Calculated properties

## I-adsorbed NiAl(110) (θ = 13.0 I/nm², initially adsorbate-free surface), removal of one surface atom as NiI2(g), surface unit cell of 0.92 nm²
RPBE//r2SCAN+rVV10 results
remark: not checked against measurements; a rebuilt layer, which a real surface needn't reach; an upper bound
energy of removal at the most favourable site found, using surface ligands where any are needed: -0.20 eV

## zinc-blende ZnTe, interstitial silicon atom, optimal growth conditions for doping, Si at 0 eV on a chemical-potential scale where the pure element is 0
r2SCAN+rVV10 with HSE06 band edges results
remark: a lower state may be missing; not checked against measurements
formation energy at the VBM for charge state +2: 1.69 eV
formation energy at the VBM for charge state +1: 2.87 eV
formation energy at the VBM for charge state 0: 4.00 eV
formation energy at the VBM for charge state -1: 5.69 eV
formation energy at the VBM for charge state -2: 7.57 eV
E_form (EF at midgap): 4.00 eV

## Ce-alloyed polar Pca2₁ HfO₂ with Ce on 6.25% of cation sites, (111) thin film under -2% epitaxial strain, equal biaxial, one Hf₃₀Ce₂O₆₄ SQS supercell, single-domain, Cartesian 1 along the longest lattice vector of the polar cell, 3 along +P with fluorite as the zero of polarization
DFT (LDA) results
remark: not checked against measurements
d33,f along the film normal: -2.74 pm/V

## reaction Mo(CH3NCH2)(N(CH3)2)3* → Mo(N(CH3)2)3* + CH3NCH2* on Si-terminated hexagonal MoSi2(10-11)
harmonic transition-state theory on r2SCAN+rVV10//rev-vdW-DF2 results
remark: the same calculation in rev-vdW-DF2 missed its lab check on barriers; no saddle, as the path falls straight to the products
log10 k_fwd (s⁻¹) at 200 °C: 12.8
log10 k_fwd (s⁻¹) at 300 °C: 12.9
log10 k_fwd (s⁻¹) at 400 °C: 13.0
300 °C reverse rate constant per site at unit coverages, log10(k/s⁻¹): 0.0

## bare, unpassivated amorphous InGaZnO₄, surface Zn atom (bonded to 3 O, and to O of the adsorbate; 0.7 Å below the adsorbate-free surface's top heavy atom; one of 3 alike) beside reacted Si(OEt)4 (split into C6H15O3Si (on O and Zn) and C2H5O (on Zn)), adsorbate coverage of 0.86 per nm²
PBEsol ΔSCF on r2SCAN+rVV10 geometries results
remark: its lab check passed, but had no case like this; one small patch, and a learned potential made the glass; other products may be lower
Zn 2p3/2 relative binding energy (substrate line set to zero): 0.48 eV

## N at the Ru(0001)/TiN(001) coincidence interface, 1.01 nm² of interface per solute atom, surface cell ratio 16:11, relative rotation 4.3°, residual TiN strain 3.1% / -0.2%
DFT-r2SCAN results
remark: not checked against measurements; an idealized interface, with no sites tried inside the TiN
surface segregation energy of an interstitial solute from bulk Ru onto the Ru fracture surface (< 0 when bound): -3.19 eV

## Sn–O scission reaction between HCl and a water-solvated tin silicate cluster (Sn(OH)₃-OSi(OH)₃), via initial addition of the incoming ligand to the metal, 1 M etchant as a preformed complex, 3 added explicit waters
PBE0-D3(BJ)/SMD//B3LYP-D4 results
remark: this method missed its lab check; includes the metal's uptake of water; the metal may hold too few waters; forms with a further bridge, which can be much lower, were left out
ΔG of the product complex vs. separated reactants (25 °C): -59.5 kJ/mol

## amorphous Ga-Zn mixed oxide with a molar Ga-to-Zn ratio of 1:1, 16 O atoms (those within 4 Å of the defect) at an O vacancy holding one H (charge -1; as H on metal; the missing O was bonded to 1 Ga and 3 Zn; nearest metals Ga at 1.5 Å, Zn at 1.7 Å, Zn at 1.8 Å, Zn at 2.0 Å and Ga at 3.3 Å)
DFT-r2SCAN results
remark: not checked against measurements; a learned potential made the glass; metals trap two of the electrons, and in HSE06 such forms are almost never as stable as charge +1; without the cell's charged background, about 0.2 eV higher per unit of positive charge
mean initial-state O 1s core-level shift (CLS) in binding energy vs. the same atoms without the defect: -0.01 eV

## freestanding ZrO₂ membrane with (010) faces and 6 cation layers, derived from the polar oIII polymorph (Pca2_1), polar c axis, 2×1 supercell, clean surfaces
r2SCAN+rVV10 results
remark: not checked against measurements
surface formation energy (mean of both faces): 2.0 J m⁻²
total energy relative to the bulk m-phase (P21/c): 581.9 meV per cation
ΔE_bulk of the parent phase relative to the m-phase (P21/c): 34.8 meV per cation
absolute value of the vacuum-level discontinuity across the film: 0.00 eV

## V3B4 (Immm)
DFT-PBEsol results
remark: not checked against measurements
ρ₀λ product along a (constant mean free path approximation): 7.79 ×10⁻¹⁶ Ω m²
product of bulk resistivity and electron mean free path for current along b, with constant mean free path: 9.63 ×10⁻¹⁶ Ω m²
ρ₀λ product along c (constant mean free path approximation): 9.94 ×10⁻¹⁶ Ω m²
direction-averaged ρ₀λ product (constant mean free path approximation): 9.01 ×10⁻¹⁶ Ω m²

## the reaction COOH* → CO* + OH* on Co(0001)
harmonic transition-state theory on rev-vdW-DF2 results
remark: this method missed its lab check on barriers; the saddle is mainly another motion than the bond's breaking
log10 k_fwd (s⁻¹) at 200 °C: 9.4
log10 k_fwd (s⁻¹) at 300 °C: 10.1
log10 k_fwd (s⁻¹) at 400 °C: 10.5
300 °C reverse rate constant per site at unit coverages, log10(k/s⁻¹): -0.1

## In-Ga-Zn oxide (amorphous, 2:1:2 metal atomic ratio), Zn atom (bonded to 4 O; 3.40 Å from the defect) at an O vacancy (charge 0; the missing O was bonded to 1 In and 2 Ga; nearest metals Ga at 1.2 Å, In at 1.9 Å, Ga at 2.1 Å, Ga at 3.3 Å and Zn at 3.4 Å)
DFT-r2SCAN results
remark: not checked against measurements; a learned potential made the glass; it may ionize in a larger cell; with the core hole its sign may differ
initial-state Zn 1s core-level shift (CLS) from the mean Zn binding energy in the defect-free film: 0.14 eV
change in the atom's initial-state Zn 1s binding energy on introducing the defect: -0.09 eV

## amorphous Ga-Zn oxide (Ga:Zn = 1:5), Zn atom (bonded to 4 O; 2.92 Å from the defect) at an O vacancy holding two H (charge +2; as one H on metal and a hydroxyl; the missing O was bonded to 4 Zn; nearest metals Zn at 2.1 Å, Zn at 2.2 Å, Zn at 2.3 Å, Zn at 2.8 Å and Zn at 3.7 Å)
LAK on r2SCAN geometries results
remark: such values missed their lab check; a learned potential made the glass; the sign means little, as η is near 1
⁶⁷Zn NMR quadrupolar coupling parameter C_Q: -5.6 MHz

## hafnium zirconate (Pc, No. 7), oxygen monovacancy neighboring carbon incorporated on the oxygen sublattice, polar orthorhombic phase, Hf and Zr in alternate (001) planes, charge +3, spin 1/2, on the O site with 1 Hf and 2 Zr at a mean 2.11 Å and the O site with 2 Hf and 1 Zr at a mean 2.11 Å, about C1 symmetry, nucleus: Hf with 5 O at 2.05 to 2.11 Å and 1 C at 2.19 Å, 2.19 Å from the atom with the most spin
DFT-HSE06 results
spin density integrated over the atom's Voronoi cell: 0.044 electrons
Ns↑ − Ns↓ in the atom's PAW sphere: 0.003 electrons
p-orbital spin population in the atom's PAW sphere: 0.008 electrons
d contribution to the site's PAW-sphere spin magnetisation: 0.031 electrons

## InNi₂Y₂ (Cmmm, No. 65), relaxed using the r2SCAN functional, c the shortest axis and b the longest
PBEsol + Boltzmann transport with a constant relaxation time results
remark: the same calculation in r2SCAN missed its lab check on Hall coefficients for a constant mean free path; a component's sign depends on the scattering that is assumed; so anisotropic that a polycrystal's value can lie far from the mean
ordinary low-field Hall coefficient RH for B ∥ a at 295 K (negative for electrons): -2.74 ×10⁻¹⁰ m³/C
295 K ordinary Hall coeff. (low field, B along b, − for electrons, + for holes): -0.079 ×10⁻¹⁰ m³/C
ordinary weak-field Hall coefficient at 295 K with the field along the c axis (negative for electron-like carriers): -1.43 ×10⁻¹⁰ m³/C
orientationally averaged weak-field ordinary Hall coefficient at 295 K: -1.42 ×10⁻¹⁰ m³/C

## vacant O site near the interface of orthorhombic-phase Hf₀.₅Zr₀.₅O₂(100) on amorphous SiO₂, 5.7 Å into the orthorhombic Hf0.5Zr0.5O2 from interface 2, at a site bonded to 2 Hf + 1 Zr, Fermi level at the VBM of orthorhombic Hf0.5Zr0.5O2, against O2 molecules
DFT-r2SCAN results
remark: one site in one model; not checked against measurements
defect formation energy E_f for q = 0: 6.67 eV
defect formation energy E_f for q = -1: 10.87 eV
defect formation energy E_f for q = -2: 15.01 eV